DFT results

compound & space group & system & functional & remark & E_vac − EF [eV] \\
\hline
LaYAgCu(110) & P4mm & 7.5 Å slab & hybrid DFT (HSE06) & - & 3.04 \\
Co₃Ni(111) & Pm-3m & 4.0 Å slab & DFT (LDA) & - & 5.09 \\
SrMg6La5 & - & (001) film, about 8 Å thick ({110} on the underlying cubic axes), with Lu for the outermost La & MVS & - & 3.51 \\
PdZn5 & Amm2 & (110) surface, 3.5 Å film & DFT (r2SCAN) & - & 4.31 \\
Y₄AlCl₅(010) & C2/m & 5.6 Å slab & AM05 & - & 2.64 \\
Zr₃SiO(100) & Cmcm & 3.5 Å slab & hybrid DFT (HSE06) & - & 3.29 \\
Si₂Te₃ & - & Al substituting for Si (4-fold site) in a sheet, substituted fraction x = 1/16 & DFT (r2SCAN) & - & 4.71 \\
Mn₂Rh₆B(111) & Fm-3m & 17.9 Å slab & DFT-PBEsol & - & 5.06 \\
Y₄SeS₂(10-11) & R-3m & 6.6 Å slab & r2SCAN+D3(BJ) & - & 3.42 \\
TiCrMnAl & F-43m & (110) surface, 6.3 Å film & rMS-RPBEl & doubtful & 4.26 \\
In2GaTe2Se & I4mm & (100) surface, 4.2 Å film & DFT (r2SCAN) & - & 4.96 \\
MgPtPdGe(110) & F-43m & 4.4 Å slab & MS-B86bl & - & 3.88 \\
HfNb₅C₄(100) & C2/m & 6.6 Å slab & HSEsol & - & 4.20 \\
Hf5MnRh4 & P4/mmm & (110) surface, 6.8 Å film & DFT (r2SCAN) & doubtful & 4.02 \\
UBiTe(100) & P4/nmm & 4.3 Å slab & PBEsol+SOC & - & 4.21 \\
Hf₅In(10-10) & P-62m & 4.7 Å slab & BEEF-vdW & - & 3.65 \\
Pd₄Cu₅(100) & I4/mmm & 8.0 Å slab & SOGGA & - & 4.62 \\
V4Al3 & I4/mmm & (100) surface, 6.2 Å film & DFT-PBEsol & - & 3.63 \\
Ca₂NiCuSn₄(010) & Amm2 & 10.9 Å slab & BEEF-vdW & - & 3.97 \\
Mg₇In₂(10-11) & P-31m & 8.1 Å slab & DFT-PBEsol & - & 3.76 \\
MgScPt(10-10) & P-62m & 12.3 Å slab & HSE03 & - & 3.35 \\
MgZr₃(001) & Pmmn & 11.0 Å slab & r2SCAN+SOC & - & 3.56 \\
V₃W₅(110) & P4/mmm & 8.7 Å slab & r2SCAN+SOC & - & 4.85 \\
SrInN(100) & P4/nmm & 7.7 Å slab & DFT-PBEsol & - & 3.03 \\
ZrMo₂Se₄Te₂ & - & neutral Te vacancy defect (next to 1 Mo and 2 Zr) in a sheet, 27-atom simulation cell & DFT (LDA) & doubtful & 5.05 \\
Pt3Pd7 & C2/m & (100) surface, 13.7 Å film & DFT (r2SCAN) & - & 5.01 \\
Ag₅SnSe₆(010) & C2/m & 11.6 Å slab & DFT-PBEsol & - & 4.87 \\
RuCo₂Ni₂Al₅(110) & P4mm & 4.1 Å slab & DFT-PBEsol & - & 4.82 \\
WIr & - & film, in (110) orientation,, approximately 8 Å thick & hybrid DFT (HSE06) & - & 4.50 \\
Y₃Rh₂Sn & - & film, in (101) orientation,, ~10 Å thick, indexed on the ordered crystal's axes, outermost Rh replaced by Co & DFT (r2SCAN) & - & 3.27 \\
ordered PdGe₀.₅Si₀.₅(100) & P2₁ & 9.8 Å slab & r2SCAN+rVV10 & - & 4.65 \\
PtPdZn₄(100) & C2/m & 12.2 Å slab & DFT-PBEsol & - & 3.97 \\